Computed values

LaRu2P2 [I4/mmm] | r2SCAN, quasi-harmonic to first order | r²SCAN orientation-averaged coefficient of linear thermal expansion at 300 K: 8.1 10⁻⁶/K | linear thermal expansivity α averaged from 300 K to 1000 K using the r2SCAN meta-GGA: 8.7 10⁻⁶/K | thermodynamic Gruneisen parameter γth at T = 300 K from the r2SCAN meta-GGA: 1.29
LiZnSiPN4 [Pc] | r2SCAN+rVV10 | ν_+(¹⁴N): 2.091 MHz
trigonal ErAlWO6 [P312] | r²SCAN | average volume per atom: 11.5 Å^3/atom
orthorhombic CaGeN2 [Pna21] | LDA | formation energy from the elements: -0.94 eV atom⁻¹
monoclinic Sr2ZnBeF8 [P21] | r²SCAN | formation energy from the elements: -3.62 eV atom⁻¹
tetragonal CsScSn [P4/nmm] | HSE06 | calculated band gap: 1.23 eV
wurtzite BeO [P63mc] | r²SCAN | maximum electromechanical coupling coefficient k_t²: 0.2 % | d33,max: 0.6 pC/N | highest longitudinal piezoelectric stress constant: 0.26 C/m2 | largest transverse piezoelectric stress coefficient e31,f of a film clamped in plane: 0.21 C/m2 | maximum piezoelectric voltage constant g33: 9.8 mV m/N | largest ratio of the squared effective piezoelectric coefficient e31,f to the absolute permittivity: 0.7 GPa
orthorhombic BaNbO3F [Cmc21] | r²SCAN | density: 5.42 g/cc | energy above the lowest-energy combination of other phases: 17 meV atom⁻¹ | cohesive energy (E_coh): 6.35 eV atom⁻¹
rhombohedral Rb2Ge2O3 [R-3m] | HSE06 | magnetic moment: 0.00 Bohr magnetons per atom
GaGeSe [P63mc] | HSE06 with spin-orbit coupling | difference between the direct and fundamental band gaps (HSE06+SOC): 0.00 eV | SOC-induced band gap narrowing (HSE06): 0.04 eV
orthorhombic Pr3Mg2Au3Pb [Amm2] | r²SCAN | density: 9.39 g/cc | energy above the lowest-energy combination of other phases: 5 meV atom⁻¹ | DOS at EF: 0.58 per eV per atom
TeO2 [P3121] | r²SCAN | formation energy from the elements: -1.05 eV atom⁻¹ [measured: TeO2 (P41212): formation enthalpy = -322.6 kJ/mol (298 K)]